Calculated properties

When Na₆P₄O₁₀·4H₂O (space group P1̄, triclinic) is calculated with hybrid DFT (HSE06), the calculated energy band gap is 5.0 eV. When Rh₅V₃Ba (space group P1̄, triclinic) is calculated with DFT (r2SCAN), the largest local moment is 1.18 μ_B, the saturation magnetization is 0.01 T and the absolute value of the spin polarization at EF is 4 %. When CrMgCuTe₃ (space group P6₃mc, hexagonal) is calculated with r²SCAN+rVV10, the density is 5.95 g cm⁻³, the decomposition energy ΔEd (compound minus competing phases) is 93 meV per atom, the cohesive energy Ec is 3.35 eV/atom and the electronic density of states at the Fermi level N(EF) is 0.18 per eV per atom. We ran DFT (r2SCAN) on InAg₂Ge (space group Cmmm, orthorhombic) and found that its density is 8.37 g cm⁻³, its decomposition energy ΔEd (compound minus competing phases) is 166 meV per atom, its cohesive energy Ec is 2.88 eV/atom and its electronic density of states at the Fermi level N(EF) is 0.29 per eV per atom. When Sn₂Co₂Ge (space group P3̄m1, trigonal) is calculated with DFT (r2SCAN), the net magnetic moment μ is 0.0 μB/atom. Experimentally, CaSe (Fm-3m) has a band gap of 3.85 eV (NaCl structure, 2 K, indirect, X-Gamma). When rock-salt CaSe (space group Fm-3m) is calculated with hybrid DFT (HSE06), the calculated energy band gap is 3.0 eV. When Sc₂Be₃Sr₂SiO₁₀ (space group R3m, rhombohedral) is calculated with hybrid DFT (HSE06), the calculated energy band gap is 5.5 eV. We ran DFT (r2SCAN) on the Cu₂Mn (001) surface (space group Cmme, orthorhombic) and found that its specific surface energy is 1.7 J/m2. When CaTiP2O6 (space group P21) is calculated with r²SCAN+U, the cell volume per atom is 13 Å³ per atom. We ran r²SCAN+U on ScCuF₆ (space group Cm, monoclinic) and found that its largest local moment is 1.26 μ_B, its saturation magnetization is 0.00 T and its lowest energy among non-FM spin configurations, referenced to FM is -51 meV per magnetic atom. We ran DFT (r2SCAN) on Zn₂CoFeBa₂As₄ (space group P4̄m2, tetragonal) and found that its density is 6.20 g cm⁻³, its decomposition energy ΔEd (compound minus competing phases) is 42 meV per atom, its cohesive energy Ec is 3.51 eV/atom and its electronic density of states at the Fermi level N(EF) is 0.04 per eV per atom. When the (011) surface of alpha-KNO3 (space group Pnma) is calculated with r²SCAN+rVV10, the valence band maximum below the vacuum level is 6.1 eV.